Sc3As2 [Pnma] / DFT-r2SCAN (remark: the magnetic order is undecided) / net magnetic moment μ: 0.17 Bohr magnetons per atom